amorphous mixed oxide of indium, gallium and zinc in the atomic proportions 3:1:2, O atom (bonded to 1 In and 2 Zn at 1.92 to 2.12 Å), quenched sample no. 3, free of defects by r²SCAN (remark: such values missed their lab check; a learned potential made the glass) -> quadrupole coupling C_Q of ¹⁷O 2.61 MHz, field-gradient asymmetry η 0.46
a-InZnO (In:Zn = 1:2), O atom (bonded to 3 In and 1 Zn at 2.02 to 2.20 Å), quenched sample no. 2, free of defects by LAK on r²SCAN geometries (remark: such values missed their lab check; a learned potential made the glass) -> quadrupole coupling C_Q of ¹⁷O -1.99 MHz
amorphous mixed oxide of indium, gallium and zinc in the atomic proportions 1:1:2, O atom (bonded to 1 In, 1 Ga and 2 Zn; 3.04 Å from the defect) at an O vacancy (charge 0; the missing O was bonded to 1 Ga and 2 Zn; nearest metals Ga at 1.5 Å, Zn at 1.6 Å, Zn at 1.7 Å, Zn at 3.2 Å and Ga at 3.3 Å) by HSE06 on r²SCAN geometries (remark: such values missed their lab check; a learned potential made the glass) -> quadrupole coupling C_Q of ¹⁷O 3.08 MHz
amorphous In-Ga-Zn oxide (In:Ga:Zn = 2:1:1), O atom (bonded to 2 Ga and 1 Zn; to 1 In, 1 Ga and 1 Zn without the defect; 1.89 Å from the defect) at an O vacancy holding one H (charge -1; as H on metal; the missing O was bonded to 2 Ga and 1 Zn; nearest metals Ga at 1.7 Å, Ga at 1.9 Å, Zn at 2.4 Å, Ga at 2.6 Å and Ga at 3.7 Å) by HSE06 on r²SCAN geometries (remark: such values missed their lab check; a learned potential made the glass; the structure isn't a minimum in HSE06; metals trap two of the electrons, and in HSE06 such forms are almost never as stable as charge +1) -> quadrupole coupling C_Q of ¹⁷O -3.52 MHz
amorphous In-Ga-Zn oxide (In:Ga:Zn = 3:1:1), O atom (bonded to 3 In and 1 Ga; 3.86 Å from the defect) at interstitial H (charge +1; as a hydroxyl; nearest metals In at 2.6 Å, Zn at 2.7 Å, In at 2.7 Å, Ga at 2.7 Å and In at 2.8 Å) by HSE06 on r²SCAN geometries (remark: such values missed their lab check; a learned potential made the glass) -> quadrupole coupling C_Q of ¹⁷O 3.26 MHz
low-density a-InGaZnO4 model with ρ = 5.53 g·cm⁻³, O atom (bonded to 2 Ga and 1 Zn; 3.37 Å from the defect) at an O vacancy (charge 0; the missing O was bonded to 1 In, 1 Ga and 1 Zn; nearest metals Ga at 1.5 Å, Zn at 1.7 Å, In at 2.1 Å, Ga at 2.8 Å and Ga at 3.3 Å) by r²SCAN (remark: such values missed their lab check; a learned potential made the glass) -> quadrupole coupling C_Q of ¹⁷O -4.68 MHz, field-gradient asymmetry η 0.83
amorphous mixed oxide of indium, gallium and zinc in the atomic proportions 2:1:3, O atom (bonded to 1 In, 1 Ga and 1 Zn at 1.86 to 2.17 Å), quenched sample no. 1, free of defects by r²SCAN with semicore states (remark: such values missed their lab check; a learned potential made the glass) -> quadrupole coupling C_Q of ¹⁷O 2.87 MHz
amorphous In-Ga-Zn oxide (In:Ga:Zn = 2:2:1), O atom (bonded to 1 In, 1 Ga and 1 Zn at 1.84 to 2.11 Å), defect-free, quenched sample 8 by HSE06 on r²SCAN geometries (remark: such values missed their lab check; a learned potential made the glass) -> quadrupole coupling C_Q of ¹⁷O 4.89 MHz
a-GaZnO (Ga:Zn = 1:1), O atom (bonded to 2 Ga and 1 Zn; to 1 Ga and 2 Zn without the defect; 1.90 Å from the defect) at an O vacancy holding two H (charge 0; as two H on metals; the missing O was bonded to 2 Ga and 1 Zn; nearest metals Ga at 1.8 Å, Zn at 1.9 Å, Ga at 2.2 Å, Zn at 3.2 Å and Ga at 3.2 Å) by r²SCAN (remark: such values missed their lab check; a learned potential made the glass) -> quadrupole coupling C_Q of ¹⁷O 3.38 MHz, field-gradient asymmetry η 0.84
a-InGaO (In:Ga = 1:1), O atom (bonded to 1 In and 2 Ga; 3.79 Å from the defect) at an O vacancy holding one H (charge -1; as H on metal; the missing O was bonded to 1 In and 2 Ga; nearest metals Ga at 1.9 Å, Ga at 2.0 Å, In at 2.2 Å, In at 3.1 Å and Ga at 3.2 Å) by HSE06 on r²SCAN geometries (remark: such values missed their lab check; a learned potential made the glass; it may ionize in a larger cell; metals trap two of the electrons, and in HSE06 such forms are almost never as stable as charge +1) -> quadrupole coupling C_Q of ¹⁷O 4.91 MHz
a-InZnO (In:Zn = 1:3), O atom (bonded to 1 In and 3 Zn; 3.08 Å from the defect) at an O vacancy holding one H (charge +1; as H on metal; the missing O was bonded to 2 In and 2 Zn; nearest metals Zn at 1.8 Å, In at 2.2 Å, In at 2.4 Å, Zn at 2.6 Å and Zn at 3.0 Å) by HSE06 on r²SCAN geometries (remark: such values missed their lab check; a learned potential made the glass) -> quadrupole coupling C_Q of ¹⁷O 2.64 MHz
a-InZnO (In:Zn = 5:1), O atom (bonded to 2 In and 1 Zn at 1.91 to 2.10 Å), quenched sample no. 1, free of defects by r²SCAN (remark: such values missed their lab check; a learned potential made the glass) -> quadrupole coupling C_Q of ¹⁷O 4.05 MHz, field-gradient asymmetry η 0.19
amorphous mixed oxide of indium, gallium and zinc in the atomic proportions 1:3:2, O atom (bonded to 3 Ga at 1.84 to 1.90 Å), quenched sample no. 5, free of defects by r²SCAN (remark: such values missed their lab check; a learned potential made the glass) -> quadrupole coupling C_Q of ¹⁷O 5.54 MHz, field-gradient asymmetry η 0.30
amorphous mixed oxide of indium, gallium and zinc in the atomic proportions 1:1:4, O atom (bonded to 4 Zn; 3.65 Å from the defect) at an O vacancy holding one H (charge +1; as H on metal; the missing O was bonded to 2 Ga and 1 Zn; nearest metals Zn at 1.9 Å, Ga at 1.9 Å, Ga at 1.9 Å, Ga at 3.2 Å and Ga at 3.4 Å) by r²SCAN (remark: such values missed their lab check; a learned potential made the glass; the sign means little, as η is near 1) -> quadrupole coupling C_Q of ¹⁷O 2.78 MHz, field-gradient asymmetry η 0.98
amorphous In-Ga-Zn oxide (In:Ga:Zn = 10:1:1), O atom (bonded to 4 In; 3.11 Å from the defect) at an O vacancy holding one H (charge +1; as H on metal; the missing O was bonded to 3 In; nearest metals In at 2.1 Å, In at 2.2 Å, In at 2.3 Å, In at 3.5 Å and In at 3.8 Å) by r²SCAN (remark: such values missed their lab check; a learned potential made the glass) -> quadrupole coupling C_Q of ¹⁷O 1.26 MHz, field-gradient asymmetry η 0.46
amorphous mixed oxide of indium, gallium and zinc in the atomic proportions 4:1:1, O atom (bonded to 3 In and 1 Zn; 3.10 Å from the defect) at interstitial H (charge -1; as H on metal; nearest metals In at 1.9 Å, In at 2.2 Å, In at 2.5 Å, In at 2.6 Å and Zn at 3.2 Å) by HSE06 on r²SCAN geometries (remark: such values missed their lab check; a learned potential made the glass; usually not the lowest form at this charge; includes a lasting rearrangement of the glass; the sign means little, as η is near 1) -> quadrupole coupling C_Q of ¹⁷O -1.93 MHz
amorphous mixed oxide of indium, gallium and zinc in the atomic proportions 1:3:6, O atom (bonded to 4 Zn; to 3 Zn without the defect; 3.11 Å from the defect) at an O vacancy holding two H (charge 0; as two H on metals; the missing O was bonded to 1 Ga and 3 Zn; nearest metals Zn at 2.0 Å, Zn at 2.1 Å, Ga at 2.6 Å, Zn at 2.8 Å and Zn at 3.3 Å) by LAK on r²SCAN geometries (remark: such values missed their lab check; a learned potential made the glass) -> quadrupole coupling C_Q of ¹⁷O -2.72 MHz
amorphous mixed oxide of indium, gallium and zinc in the atomic proportions 2:1:2, O atom (bonded to 1 In, 2 Ga and 1 Zn; 2.99 Å from the defect) at an O vacancy (charge +2; the missing O was bonded to 2 Ga and 1 Zn; nearest metals Zn at 2.1 Å, Ga at 2.3 Å, Ga at 2.8 Å, Zn at 3.1 Å and In at 3.1 Å) by r²SCAN (remark: such values missed their lab check; a learned potential made the glass) -> quadrupole coupling C_Q of ¹⁷O -2.38 MHz, field-gradient asymmetry η 0.88
amorphous mixed oxide of indium, gallium and zinc in the atomic proportions 5:1:3, O atom (bonded to 1 In, 1 Ga and 2 Zn; 2.52 Å from the defect) at an O vacancy holding two H (charge +2; as one H on metal and a hydroxyl; the missing O was bonded to 3 In and 1 Ga; nearest metals Ga at 1.8 Å, In at 2.3 Å, In at 2.3 Å, In at 2.3 Å and In at 3.5 Å) by r²SCAN (remark: such values missed their lab check; a learned potential made the glass) -> quadrupole coupling C_Q of ¹⁷O 3.07 MHz, field-gradient asymmetry η 0.44
a-InZnO (In:Zn = 1:1), O atom (bonded to 4 In; 2.81 Å from the defect) at interstitial H (charge +1; as a hydroxyl; nearest metals In at 2.6 Å, Zn at 2.6 Å, In at 2.7 Å, In at 2.9 Å and In at 3.0 Å) by HSE06 on r²SCAN geometries (remark: such values missed their lab check; a learned potential made the glass; includes a lasting rearrangement of the glass) -> quadrupole coupling C_Q of ¹⁷O 3.25 MHz
amorphous mixed oxide of indium, gallium and zinc in the atomic proportions 1:2:1, O atom (bonded to 1 In and 2 Zn; 2.78 Å from the defect) at an O vacancy holding one H (charge +1; as H on metal; the missing O was bonded to 1 Ga and 3 Zn; nearest metals Zn at 1.7 Å, Zn at 1.9 Å, Zn at 2.1 Å, Ga at 2.7 Å and In at 3.5 Å) by HSE06 on r²SCAN geometries (remark: such values missed their lab check; a learned potential made the glass) -> quadrupole coupling C_Q of ¹⁷O 4.92 MHz
amorphous-phase Ga2O3, O atom (bonded to 3 Ga; 2.23 Å from the defect) at an O vacancy (charge +2; the missing O was bonded to 3 Ga; nearest metals Ga at 2.2 Å, Ga at 2.3 Å, Ga at 2.7 Å, Ga at 3.3 Å and Ga at 3.8 Å) by LAK on r²SCAN geometries (remark: such values missed their lab check; a learned potential made the glass) -> quadrupole coupling C_Q of ¹⁷O 6.62 MHz
amorphous In-Ga oxide (In:Ga = 3:1), O atom (bonded to 4 In; 3.48 Å from the defect) at interstitial H (charge -1; as H on metal; nearest metals In at 1.8 Å, In at 2.0 Å, Ga at 3.3 Å, Ga at 3.4 Å and Ga at 3.5 Å) by HSE06 on r²SCAN geometries (remark: such values missed their lab check; a learned potential made the glass; usually not the lowest form at this charge; includes a lasting rearrangement of the glass) -> quadrupole coupling C_Q of ¹⁷O 2.53 MHz
amorphous mixed oxide of indium, gallium and zinc in the atomic proportions 4:2:3, O atom (bonded to 1 In, 1 Ga and 2 Zn; 2.94 Å from the defect) at an O vacancy holding one H (charge +1; as H on metal; the missing O was bonded to 3 In; nearest metals In at 2.0 Å, In at 2.2 Å, In at 2.2 Å, Ga at 3.0 Å and Zn at 3.1 Å) by LAK on r²SCAN geometries (remark: such values missed their lab check; a learned potential made the glass) -> quadrupole coupling C_Q of ¹⁷O 2.98 MHz